Simulation summary

Crystal; Space group; System; Functional; Work function [eV]
ReRu; R-3m; (10-10) surface, 3.9 Å film; vdW-DF-C09; 4.61